Computed values

trigonal MgBiCsBr<sub>6</sub> in P312, trigonal / r2SCAN shifted to the HSE06 gap + SOC / refractive index at long wavelengths 1.92 / electronic permittivity 3.68 / refractive index at 589 nm 2.03 / birefringence at long wavelengths 0.050 / birefringence at 589 nm 0.069 / Abbe number 9.7
triclinic C<sub>8</sub>H<sub>16</sub>N<sub>6</sub>O<sub>6</sub>S<sub>2</sub> in P-1, triclinic / r2SCAN+rVV10 shifted to the HSE06 gap / refractive index at long wavelengths 1.69 / electronic permittivity 2.84 / refractive index at 589 nm 1.71 / birefringence at long wavelengths 0.234 / birefringence at 589 nm 0.259 / Abbe number 34
rhombohedral EuSr<sub>2</sub>SbO<sub>6</sub> in R-3, rhombohedral / r2SCAN shifted to the HSE06 gap / refractive index at long wavelengths 1.82 / electronic permittivity 3.30 / refractive index at 589 nm 1.84 / birefringence at long wavelengths 0.012 / birefringence at 589 nm 0.009 / Abbe number 46
orthorhombic Zr<sub>6</sub>CI<sub>14</sub> in Cmce, orthorhombic / r2SCAN+rVV10 shifted to the HSE06 gap / refractive index at long wavelengths 2.72 / electronic permittivity 7.39 / refractive index at 589 nm 3.57 / birefringence at long wavelengths 0.066 / birefringence at 589 nm 0.536 / onset of direct absorption at 1 per μm 1.47 eV
triclinic MnSO<sub>4</sub>F in P-1, triclinic / r2SCAN+U shifted to the HSE06 gap / refractive index at long wavelengths 1.81 / electronic permittivity 3.29 / refractive index at 589 nm 1.90 / birefringence at long wavelengths 0.161 / birefringence at 589 nm 0.227 / Abbe number 10
tetragonal MgCu<sub>2</sub>O<sub>4</sub> in I4<sub>1</sub>/a, tetragonal / r2SCAN shifted to the HSE06 gap / refractive index at long wavelengths 2.76 / electronic permittivity 7.60 / refractive index at 589 nm 3.21 / birefringence at long wavelengths 0.524 / birefringence at 589 nm 0.662 / onset of direct absorption at 1 per μm 2.31 eV
Na3Tm2ScTe6 in C2/m / r2SCAN+rVV10 shifted to the HSE06 gap / refractive index at long wavelengths 2.63 / electronic permittivity 6.92 / refractive index at 589 nm 2.98 / birefringence at long wavelengths 0.198 / birefringence at 589 nm 0.381 / onset of direct absorption at 1 per μm 2.48 eV
rhombohedral Bi<sub>2</sub>PaRb in R-3m, rhombohedral / r2SCAN shifted to the HSE06 gap + SOC / refractive index at long wavelengths 3.38 / electronic permittivity 11.4 / refractive index at 589 nm 3.43 / birefringence at long wavelengths 0.929 / birefringence at 589 nm 0.429 / onset of direct absorption at 1 per μm 1.25 eV
SrIn2As2 in P2/m / r2SCAN+rVV10 shifted to the HSE06 gap / refractive index at long wavelengths 3.37 / electronic permittivity 11.4 / refractive index at 589 nm 4.16 / birefringence at long wavelengths 0.133 / birefringence at 589 nm 0.270 / onset of direct absorption at 1 per μm 1.16 eV
triclinic C<sub>12</sub>H<sub>11</sub>NO<sub>2</sub>S in P-1, triclinic / r2SCAN+rVV10 shifted to the HSE06 gap / refractive index at long wavelengths 1.87 / electronic permittivity 3.50 / refractive index at 589 nm 1.98 / birefringence at long wavelengths 0.648 / birefringence at 589 nm 0.807 / Abbe number 8.8
rhombohedral MgS in R3m, rhombohedral / r2SCAN shifted to the HSE06 gap / refractive index at long wavelengths 1.97 / electronic permittivity 3.87 / refractive index at 589 nm 2.02 / birefringence at long wavelengths 0.011 / birefringence at 589 nm 0.013 / Abbe number 25; vs measured: MgS (Fm-3m): refractive index 2.268 (at 589 nm, 298 K); MgS (rock salt, Fm-3m): electronic permittivity 5.1
monoclinic GaRbH<sub>2</sub>AsO<sub>4</sub>F<sub>3</sub> in C2/c, monoclinic / r2SCAN shifted to the HSE06 gap / refractive index at long wavelengths 1.52 / electronic permittivity 2.31 / refractive index at 589 nm 1.53 / birefringence at long wavelengths 0.052 / birefringence at 589 nm 0.053 / Abbe number 73
Mg30NiVO32 in P4/mmm / r2SCAN+U shifted to the HSE06 gap / refractive index at long wavelengths 1.72 / electronic permittivity 2.97 / refractive index at 589 nm 1.74 / birefringence at long wavelengths 0.001 / birefringence at 589 nm 0.001 / Abbe number 59
rhombohedral Al<sub>2</sub>CuKCl<sub>8</sub> in R-3, rhombohedral / r2SCAN+rVV10 shifted to the HSE06 gap / refractive index at long wavelengths 1.70 / electronic permittivity 2.90 / refractive index at 589 nm 1.72 / birefringence at long wavelengths 0.007 / birefringence at 589 nm 0.008 / Abbe number 49
Rb2GeI2Cl2 in I4/mmm / r2SCAN+rVV10 shifted to the HSE06 gap / refractive index at long wavelengths 2.12 / electronic permittivity 4.50 / refractive index at 589 nm 2.61 / birefringence at long wavelengths 0.037 / birefringence at 589 nm 0.457 / onset of direct absorption at 1 per μm 2.08 eV
tetragonal GaIn<sub>4</sub>AgSe<sub>8</sub> in P-42m, tetragonal / r2SCAN+rVV10 shifted to the HSE06 gap / refractive index at long wavelengths 2.65 / electronic permittivity 7.01 / refractive index at 589 nm 2.89 / birefringence at long wavelengths 0.046 / birefringence at 589 nm 0.165 / onset of direct absorption at 1 per μm 1.44 eV
TlMoBr6 in P-1 / r2SCAN+U+rVV10 shifted to the HSE06 gap / refractive index at long wavelengths 2.67 / electronic permittivity 7.14 / refractive index at 589 nm 2.41 / birefringence at long wavelengths 0.152 / birefringence at 589 nm 0.318 / onset of direct absorption at 1 per μm 1.06 eV
orthorhombic NpSc<sub>2</sub>PdO<sub>8</sub> in Cmmm, orthorhombic / r2SCAN shifted to the HSE06 gap / refractive index at long wavelengths 2.40 / electronic permittivity 5.78 / refractive index at 589 nm 2.55 / birefringence at long wavelengths 0.341 / birefringence at 589 nm 0.404 / onset of direct absorption at 1 per μm 2.72 eV
monoclinic ZrCoKS<sub>3</sub> in P2<sub>1</sub>/m, monoclinic / r2SCAN shifted to the HSE06 gap / refractive index at long wavelengths 2.73 / electronic permittivity 7.43 / refractive index at 589 nm 2.88 / birefringence at long wavelengths 0.737 / birefringence at 589 nm 0.692 / onset of direct absorption at 1 per μm 1.17 eV
tetragonal V<sub>2</sub>ThHgO<sub>8</sub> in I-4m2, tetragonal / r2SCAN shifted to the HSE06 gap / refractive index at long wavelengths 2.13 / electronic permittivity 4.52 / refractive index at 589 nm 2.19 / birefringence at long wavelengths 0.128 / birefringence at 589 nm 0.140 / Abbe number 23
orthorhombic NpNaK<sub>2</sub>O<sub>5</sub> in Immm, orthorhombic / r2SCAN shifted to the HSE06 gap + SOC / refractive index at long wavelengths 1.83 / electronic permittivity 3.33 / refractive index at 589 nm 1.89 / birefringence at long wavelengths 0.032 / birefringence at 589 nm 0.010 / Abbe number 16
trigonal Mg<sub>2</sub>AgRb<sub>3</sub>Cl<sub>8</sub> in P-3m1, trigonal / r2SCAN+rVV10 shifted to the HSE06 gap / refractive index at long wavelengths 1.62 / electronic permittivity 2.61 / refractive index at 589 nm 1.64 / birefringence at long wavelengths 0.026 / birefringence at 589 nm 0.028 / Abbe number 48
Cs2B12I12 in R-3 / r2SCAN+rVV10 shifted to the HSE06 gap / refractive index at long wavelengths 1.97 / electronic permittivity 3.87 / refractive index at 589 nm 2.02 / birefringence at long wavelengths 0.007 / birefringence at 589 nm 0.010 / Abbe number 24
triclinic C<sub>22</sub>H<sub>32</sub>NiO<sub>4</sub>P<sub>2</sub>S<sub>4</sub> in P-1, triclinic / r2SCAN+rVV10 shifted to the HSE06 gap / refractive index at long wavelengths 1.75 / electronic permittivity 3.06 / refractive index at 589 nm 1.78 / birefringence at long wavelengths 0.138 / birefringence at 589 nm 0.151 / Abbe number 32
monoclinic ReSrO<sub>4</sub>Cl in C2/m, monoclinic / r2SCAN shifted to the HSE06 gap / refractive index at long wavelengths 1.80 / electronic permittivity 3.22 / refractive index at 589 nm 1.84 / birefringence at long wavelengths 0.055 / birefringence at 589 nm 0.060 / Abbe number 27
monoclinic C<sub>8</sub>H<sub>14</sub>O<sub>4</sub> in P2<sub>1</sub>/c, monoclinic / r2SCAN+rVV10 shifted to the HSE06 gap / refractive index at long wavelengths 1.54 / electronic permittivity 2.36 / refractive index at 589 nm 1.55 / birefringence at long wavelengths 0.123 / birefringence at 589 nm 0.131 / Abbe number 62
tetragonal Pb<sub>4</sub>CaSe<sub>5</sub> in I4/mmm, tetragonal / r2SCAN shifted to the HSE06 gap + SOC / refractive index at long wavelengths 4.25 / electronic permittivity 18.1 / refractive index at 589 nm 4.86 / birefringence at long wavelengths 0.521 / birefringence at 589 nm 0.546 / onset of direct absorption at 1 per μm 0.52 eV
BaSn2F10 in C2/c / r2SCAN shifted to the HSE06 gap / refractive index at long wavelengths 1.50 / electronic permittivity 2.25 / refractive index at 589 nm 1.51 / birefringence at long wavelengths 0.019 / birefringence at 589 nm 0.020 / Abbe number 82
Ca4AsCl5 in C2/m / r2SCAN+rVV10 shifted to the HSE06 gap / refractive index at long wavelengths 1.92 / electronic permittivity 3.68 / refractive index at 589 nm 2.02 / birefringence at long wavelengths 0.051 / birefringence at 589 nm 0.113 / onset of direct absorption at 1 per μm 2.58 eV
AuTeO4 in C2/m / r2SCAN shifted to the HSE06 gap / refractive index at long wavelengths 2.38 / electronic permittivity 5.69 / refractive index at 589 nm 2.33 / birefringence at long wavelengths 0.212 / birefringence at 589 nm 0.479 / onset of direct absorption at 1 per μm 1.50 eV
monoclinic TlRb<sub>5</sub>F<sub>6</sub> in C2/m, monoclinic / r2SCAN shifted to the HSE06 gap / refractive index at long wavelengths 1.54 / electronic permittivity 2.37 / refractive index at 589 nm 1.56 / birefringence at long wavelengths 0.000 / birefringence at 589 nm 0.000 / Abbe number 46
monoclinic CrCsCl<sub>3</sub> in C2/c, monoclinic / r2SCAN+U+rVV10 shifted to the HSE06 gap / refractive index at long wavelengths 1.73 / electronic permittivity 3.01 / refractive index at 589 nm 1.76 / birefringence at long wavelengths 0.038 / birefringence at 589 nm 0.040 / Abbe number 41